SiCl/Mo3Si(110) (Si-terminated, Si precoverage 14.8 nm⁻²) (periodic surface cell of 1.35 square nanometres) was studied in optB88-vdW//rev-vdW-DF2 (remark: the same calculation in rev-vdW-DF2 missed its lab check on clean surfaces; the layer has a lower arrangement that the search missed), where its ΔE_form with SiH4, HCl and H2 gases as the energy reference equals -0.82 eV.
COOH adsorbed on the (111) surface of Rh precovered with 2.5 Me-amd per nm² (1.57 nm² cell, Me-amd: N,N'-dimethylacetamidinate) was studied in r2SCAN+rVV10//rev-vdW-DF2 (remark: the same calculation in rev-vdW-DF2 missed its lab check on clean surfaces; the slab's lower magnetic state isn't used), where its ΔE_form with H2O, CH4 and H2 gases as the energy reference equals 0.89 eV.
Within optB88-vdW//rev-vdW-DF2, CHC(O)CC(CH)O adsorbed on Ir(100) (remark: the same calculation in rev-vdW-DF2 missed its lab check) is found to have a ΔE_form with CH4, H2O and H2 gases as the energy reference of 5.16 eV.
In replacing Hf near the interface of an amorphous HfO2 layer on amorphous InGa3Zn2O8 (a-HfO2, 5.7 Å from interface 1, 7-fold O-coordinated site, E_F = VBM of a-InGa3Zn2O8, μ referenced to tetragonal In and hcp Hf) was studied in r²SCAN (remark: one site in one model; not checked against measurements), where its E_f (q = +1) equals 6.99 eV, its E_f (q = 0) equals 7.89 eV and its E_f (q = -1) equals 8.41 eV.